Computed values

With evGW0@PBEsol, we obtain for Sr3SSe2 (Immm) a calculated lowest direct band-gap energy E_dir of 4.166 eV.

With DSH, we obtain for Li2ScO2F (P-3m1) a calculated lowest direct band-gap energy E_dir of 8.642 eV.

Calculations on RbNaZn2Sb2 (#164) with GW (G0W0@HSE06) yield a calculated lowest direct band-gap energy E_dir of 1.517 eV.

With HSE06, we obtain for AuGaSe2 (#122) (on the lattice of AgGaSe2) a calculated lowest direct band-gap energy E_dir of 0.195 eV.

With LDA, we obtain for Pb4CdS5 (I4) a calculated lowest direct band-gap energy E_dir of 0.865 eV.

With LDA, we obtain for Al2AsSb (P-4m2) (on the lattice of Ga2AsSb) a calculated lowest direct band-gap energy E_dir of 0.640 eV.

With PBEsol+D3(BJ), we obtain for NaLiMgS2 (P3m1) a calculated lowest direct band-gap energy E_dir of 2.936 eV.

Calculations on Fr2Ga2P2O (#12) with HSE06 yield a calculated lowest direct band-gap energy E_dir of 1.876 eV.

Calculations on Cs3TaTe2Po2 (Fmm2) with r²SCAN yield a calculated lowest direct band-gap energy E_dir of 1.748 eV.

Calculations on beta-silicon carbide (+2.25% shear strain between [110] and [001]) with LDA yield a calculated lowest direct band-gap energy E_dir of 4.392 eV. Experimentally, unstrained SiC (cubic, F-43m) has a smallest direct gap of 6.0 eV (300 K).

Calculations on TaIrGe (F-43m) (on the lattice of TaIrSi) with evGW0@r²SCAN yield a calculated lowest direct band-gap energy E_dir of 2.354 eV.

Calculations on Sc2AlN3 (#164) with HSEsol yield a calculated lowest direct band-gap energy E_dir of 2.965 eV.

Calculations on BaSrCdMoO6 (F-43m) with HSE06 yield a calculated lowest direct band-gap energy E_dir of 3.969 eV.

With HSE06, we obtain for stannite Cu2CdSiTe4 (I-42m) (-3% uniaxial strain along [100]) a calculated lowest direct band-gap energy E_dir of 1.275 eV, an energy relative to the unstrained structure of 3.223 meV atom⁻¹ and a uniaxial stress σ (positive in tension) of -1.180 GPa.

Calculations on chromium disilicide (CrSi2) (#70) (+2% biaxial strain in the (001) plane) with LDA (remark: doubtful: the gap is so narrow that the bands may be crossed or inverted) yield a calculated lowest direct band-gap energy E_dir of 0.512 eV. As measured, unstrained CrSi2 (P6222) has a smallest direct gap of 0.67 eV (optical absorption).

With HSE06, we obtain for Zn7Se6Te (#160) a calculated lowest direct band-gap energy E_dir of 1.369 eV and a m_h* (harmonic average over directions) of 0.336 m₀.